trigonal Hf₃ZrC₂S₂ [P3̄m1] by DFT (r2SCAN) -> ΔEf -1.56 eV atom⁻¹
tetragonal C₅H₁₂Se₄ [I4̄] by DFT (LDA) (remark: doubtful: it includes the strain energy of another functional's geometry) -> ΔEf -0.05 eV atom⁻¹
tetragonal U₂Pt₂In [P4/mbm] by hybrid DFT (HSE06) (remark: not the ground state; doubtful: it includes the strain energy of another functional's geometry) -> ΔEf -1.05 eV atom⁻¹
rhombohedral Cs₂SrTe₂O₈ [R3̄m] by DFT-PBEsol -> ΔEf -1.60 eV atom⁻¹
rhombohedral Mg₂Hg₂S₃Se [R3m] by SCAN+rVV10 (remark: doubtful: it includes the strain energy of another functional's geometry) -> ΔEf -0.88 eV atom⁻¹
Au2WS4 [I-42m] by DFT (LDA) (remark: doubtful: it includes the strain energy of another functional's geometry) -> ΔEf -0.27 eV atom⁻¹
Pt2Ni2CuRu3 [I4mm] by AM05 (remark: doubtful: it includes the strain energy of another functional's geometry) -> ΔEf 0.13 eV atom⁻¹
orthorhombic Ru₄IrPtNi₂Al₈ [Fmm2] by DFT (LDA) (remark: doubtful: it includes the strain energy of another functional's geometry) -> ΔEf -0.77 eV atom⁻¹
tenorite (cupric oxide) by DFT (r2SCAN) -> ΔEf -0.74 eV atom⁻¹; vs observed: formation enthalpy = -155 kJ/mol, or -0.803 eV/atom (monoclinic, 298 K)
trigonal AgAu₅Ga₂Bi₂ [P3m1] by OFR2 (remark: doubtful: it includes the strain energy of another functional's geometry) -> ΔEf 0.01 eV atom⁻¹
trigonal Ti₃S₂Se₂Te₂ [P3m1] by HSE06+D3(BJ) (remark: doubtful: it includes the strain energy of another functional's geometry) -> ΔEf -1.21 eV atom⁻¹
monoclinic TiSeTe [P2₁/m] by SevenNet-l3i5 (machine-learned potential) (remark: doubtful: it includes the strain energy of another functional's geometry) -> ΔEf -0.93 eV atom⁻¹
orthorhombic CoPd₅ [Cmmm] by PET-OMat-S (machine-learned potential) -> ΔEf 0.01 eV atom⁻¹
monoclinic Hf₅PbSe₈ [C2/m] by DFT (r2SCAN) (remark: doubtful: it includes the strain energy of another functional's geometry) -> ΔEf -1.15 eV atom⁻¹
monoclinic Zr₃Ti₅Si₈ [Pm] by AM05 (remark: doubtful: it includes the strain energy of another functional's geometry) -> ΔEf -0.91 eV atom⁻¹
trigonal In₆N₃PAs₂ [P3m1], P3m1 site ordering, fraction of unlike pairs = 17% by DFT-PBEsol -> ΔEf 0.09 eV atom⁻¹
Ca4RhAg3 [R-3m] by LAK (remark: doubtful: it includes the strain energy of another functional's geometry) -> ΔEf -0.25 eV atom⁻¹
YCuS2 [R-3m] by hybrid DFT (HSE06) -> ΔEf -1.56 eV atom⁻¹
orthorhombic Ir₃PdNi₄ [Pmm2] by PET-OMat-S (machine-learned potential) -> ΔEf 0.05 eV atom⁻¹
triclinic ZrICl [P1̄] by PET-MAD-S 1.6+D3(BJ) (machine-learned potential) -> ΔEf -1.62 eV atom⁻¹
Au5Sn [R32] by DFT (r2SCAN) -> ΔEf -0.01 eV atom⁻¹; vs observed: formation enthalpy = -34.8 kJ/mol (ζ′, hcp)
Ti4CuAl5 [P4/mmm] by MS1 (remark: doubtful: it includes the strain energy of another functional's geometry) -> ΔEf -0.41 eV atom⁻¹
tetragonal BiSO [I4/mmm] by SevenNet-0 (machine-learned potential) -> ΔEf -0.82 eV atom⁻¹
monoclinic CoAg₃Au₂Sn₈ [Pm] by PET-OMat-S (machine-learned potential) -> ΔEf -0.04 eV atom⁻¹
In5GaP4Sb2 [Pmm2] by PBEsol+D3(BJ) (remark: doubtful: it includes the strain energy of another functional's geometry) -> ΔEf -0.06 eV atom⁻¹
trigonal Sc₂MnIr₃ [P3̄m1] by mBEEF (remark: doubtful: it includes the strain energy of another functional's geometry) -> ΔEf -0.77 eV atom⁻¹
orthorhombic NbW₂Ge₂Si₄ [Fmm2] by DFT-PBEsol -> ΔEf -0.36 eV atom⁻¹
tetragonal SrMgPd₂Zn [I4̄m2] by TM -> ΔEf -0.43 eV atom⁻¹
orthorhombic Sr₂ZrSnO₆ [Pmm2] by SevenNet-l3i5 (machine-learned potential) -> ΔEf -2.69 eV atom⁻¹
GdNdO2 [R-3m] by rMS-RPBEl (remark: doubtful: it includes the strain energy of another functional's geometry) -> ΔEf -2.66 eV atom⁻¹
monoclinic Cu₂HgGeSeS₂Te [Cm] by hybrid DFT (HSE06) -> ΔEf -0.33 eV atom⁻¹
tetragonal CoRhAu [P4/nmm] by rMS-RPBEl (remark: doubtful: it includes the strain energy of another functional's geometry) -> ΔEf 0.10 eV atom⁻¹